First-principles data

Within r2SCAN, Ti₄Au [Fmmm] is found to have a formation energy of -0.19 eV atom⁻¹. InGa₂Al₃N₆ [P3m1] (biaxially strained by -2.25% in the (0001) plane) was studied in GW (G₀W₀@PBE), where its calculated VBM–CBM gap equals 2.13 eV. Sc₂CoAs [Amm2] was studied in PBEsol, where its formation energy equals -0.85 eV atom⁻¹. Within HSE06, ZrMn6GaSi5 [P-6m2] is found to have a total magnetic moment per atom of 1.65 μ_B/atom. Within r2SCAN, Mg₂PbHg₉S₆Te₆ [Cm] is found to have a formation energy of -0.33 eV atom⁻¹. Within PBEsol, BaLaFeBiO6 [Cm] is found to have an average DOS within approximately ±0.2 eV of the Fermi level of 0.196 states/eV per atom, a spin polarisation of the electronic states near the Fermi level of 40.38 % and a max. atomic spin moment ms of 3.395 μ_B. Zn₂AlNS₂ [Cmc2₁] was studied in SevenNet-0+D3(BJ) (machine-learned potential), where its formation energy equals -0.90 eV atom⁻¹. Cd3Hg2Te5 [Imm2] was studied in PET-OMAD-S (machine-learned potential), where its incompressibility equals 39 GPa. Within mBEEF, Yb2PdAuSb2 [P-4m2] is found to have a volume of 23.7 A^3/atom. AuCu₄ [I4/mmm] was studied in PBEsol, where its incompressibility equals 168 GPa. Ti₃S₄SeTe [P3m1] (pressurized to 4 GPa) was studied in r2SCAN+D3(BJ), where its average DOS within approximately ±0.2 eV of the Fermi level equals 0.300 states/eV per atom. Within rev-vdW-DF2, W₂TiMoS₈ [P3m1] (biaxially strained by -0.8% in the (0001) plane) is found to have a volume of 18.0 A^3/atom. Within PBEsol, CuMo₈ [I4/mmm] (+0.5% [110] uniaxial strain) is found to have an average DOS within approximately ±0.2 eV of the Fermi level of 0.786 states/eV per atom, a strain energy of 0.251 meV per atom and a σ_uniaxial (tensile > 0) of 1.112 GPa. Within CHGNet 0.3.0 (machine-learned potential), In₂SnGeGa₂Se₆ [Amm2] (biaxially strained by +1.5% in the (001) plane) is found to have a strain energy of 2.436 meV per atom and a half-trace of the in-plane stress tensor (compression negative) of 0.902 GPa. Within r2SCAN, Li₄Hf₂Se₅S [Pm] is found to have a mh* (harmonic average over directions) of 0.581 mₑ and an optical transition energy (median) of 5.453 eV. Within rVV10, C₃H₂₀N₄O₁₀ [Fmm2] (remark: doubtful) is found to have a mh* (harmonic average over directions) of 6.422 mₑ. Ni8AuInSn2 [P3m1] (at 4 GPa) was studied in r2SCAN, where its ΔV/V0 equals -2.365 %. Within r2SCAN, LaRuPbSi [P21/m] (+2% uniaxial strain along [010]) is found to have an average DOS within approximately ±0.2 eV of the Fermi level of 0.370 states/eV per atom, a strain energy of 3.303 meV per atom and a σ_uniaxial (tensile > 0) of 2.434 GPa. Within r2SCAN, Al₇GaP₂As₆ [Pmm2] is found to have a formation energy of -0.63 eV atom⁻¹. B6As5Sb [Cm] (+2% biaxial strain in the (001) plane, other dimensions held) was studied in HSE12s, where its calculated VBM–CBM gap equals 1.37 eV. Sr₂Mg₂ZnCu₃Si₄ [Cm] was studied in r2SCAN, where its θD^el equals 417.3 K. Within SevenNet-0 (machine-learned potential), YAl [Cmcm] is found to have an incompressibility of 59 GPa. Within HSE06, Sc₂AsSb [R3̄m] (biaxially strained by +0.75% in the (101̄0) plane) is found to have an average DOS within approximately ±0.2 eV of the Fermi level of 0.117 states/eV per atom. Cu₂TiN₂ [P3̄m1] was studied in SevenNet-0 (machine-learned potential), where its elastic constant C44 equals 44.58 GPa, its νH equals 0.352, its longitudinal wave velocity of the polycrystalline aggregate equals 5.862 km/s, its polycrystalline transverse sound velocity equals 2.800 km/s and its θD^el equals 429.4 K.